DFT results

Within PET-OMAD-S (machine-learned potential), Al3N2As in I-4m2 (+0.75% biaxial strain in the (001) plane) is found to have a lowest q = 0 optical phonon frequency ν_opt (minus sign if imaginary) of 143.7 cm⁻¹. TiCo3CuAl in Amm2 was studied in EAM (force field), where its lowest q = 0 optical phonon frequency ν_opt (minus sign if imaginary) equals -32.35 cm⁻¹. Within DFT-PBEsol, Ni₉ZnSn₂ intermetallic in P4/mmm is found to have a lowest q = 0 optical phonon frequency ν_opt (minus sign if imaginary) of 94.77 cm⁻¹. BaMgAu in P-62m was studied in SevenNet-0 (machine-learned potential) (remark: doubtful: it relaxed to a cell whose proportions differ from the given one's by over 8%), where its lowest q = 0 optical phonon frequency ν_opt (minus sign if imaginary) equals 29.75 cm⁻¹. Within PET-MAD-S 1.6 (machine-learned potential), CdHg3S3Se in Amm2 is found to have a lowest q = 0 optical phonon frequency ν_opt (minus sign if imaginary) of 17.23 cm⁻¹. Within PET-OMat-S (machine-learned potential), the barium strontium cadmium oxide BaSrCd₄O₆ in C2/m is found to have a lowest q = 0 optical phonon frequency ν_opt (minus sign if imaginary) of 61.46 cm⁻¹. VPb₂ intermetallic in P6₂22 was studied in MACE-MPA-0 (machine-learned potential) (remark: not the ground state; doubtful: it relaxed to a cell whose proportions differ from the given one's by over 8%), where its lowest q = 0 optical phonon frequency ν_opt (minus sign if imaginary) equals 24.73 cm⁻¹. Ag₂Au₆GeSb in C2 was studied in PET-OMAD-S (machine-learned potential), where its lowest q = 0 optical phonon frequency ν_opt (minus sign if imaginary) equals 30.74 cm⁻¹.